formula, symmetry, system, functional, remark, result
ScFeSi, P4/nmm, "(100) surface, 7.8 Å film", PBEsol, -, density of states within about 0.2 eV of the Fermi level 0.968 states/eV per atom; spin polarisation near the Fermi level -11.76 %; largest spin moment on one atom 0.950 μB
(100)-oriented Au₂ThSi₂ surface, I4/mmm, 6.5 Å film, HSE06, -, density of states within about 0.2 eV of the Fermi level 0.397 states/eV per atom
MgGdAg, P-62m, "(10-10) surface, 6.6 Å film", HSE06, not the ground state; doubtful: the cell's symmetry or starting geometry may have kept it from a lower structure, density of states within about 0.2 eV of the Fermi level 0.605 states/eV per atom; spin polarisation near the Fermi level 11.08 %
InAg₂, Cmcm, -, OFR2, -, density of states within about 0.2 eV of the Fermi level 0.274 states/eV per atom
BaCu2P4, Fddd, "(010) surface, 12.6 Å film", r²SCAN, -, density of states within about 0.2 eV of the Fermi level 0.108 states/eV per atom
MoTaSi, -, "(010) film, about 12 Å thick ({100} on the underlying tetragonal axes), with Ti for the outermost Ta", HSE06, -, density of states within about 0.2 eV of the Fermi level 0.409 states/eV per atom; spin polarisation near the Fermi level 1.62 %; largest spin moment on one atom 0.809 μB
PtAg3, C2/m, "(010) surface, 5.7 Å film", r²SCAN+SOC, -, density of states within about 0.2 eV of the Fermi level 0.275 states/eV per atom
Ga₄NP₂Sb, P3m1, -, r²SCAN, -, density of states within about 0.2 eV of the Fermi level 0.093 states/eV per atom
CoZrSi₃, Cmmm, -, MGGAC, -, density of states within about 0.2 eV of the Fermi level 0.291 states/eV per atom
CdSn4Te5, I4/m, "(100) surface, 4.9 Å film", HSE06, -, density of states within about 0.2 eV of the Fermi level 0.248 states/eV per atom
SrCa2Al, P4/mmm, "(110) surface, 8.0 Å film", HSE06, -, density of states within about 0.2 eV of the Fermi level 0.645 states/eV per atom
(101)-oriented Au₃TiMg₂ surface, P4/mmm, 12.1 Å film, r²SCAN+D3(BJ)-ATM, -, density of states within about 0.2 eV of the Fermi level 0.530 states/eV per atom; spin polarisation near the Fermi level 16.99 %; largest spin moment on one atom 1.057 μB